First-principles data

formula; symmetry; system; method; shortest distance between the two Te atoms [Å]
Ga9TeSe5S3; P3; far pair; HSE06+D3; 6.421
Hg6Zn3TeS5Se3; P1; close pair; hybrid DFT (HSE06); 3.995
Cu4Zn2Si2TeSe7; Cc; middle pair; hybrid DFT (HSE06); 5.565